r²SCAN+rVV10 run on orthorhombic CsNa5Te3 (Cmcm, orthorhombic) finished: modulus of rigidity = 11 GPa, Young's modulus E = 27 GPa
r2SCAN run on triclinic CuTi4V7O28 (P1, triclinic) finished: modulus of rigidity = 29 GPa, Young's modulus E = 72 GPa
r²SCAN+rVV10 run on ZnScGaO4 (C2/m) finished: modulus of rigidity = 67 GPa, Young's modulus E = 178 GPa
r2SCAN run on Hf2InC MAX phase (P63/mmc) finished: modulus of rigidity = 102 GPa, Young's modulus E = 245 GPa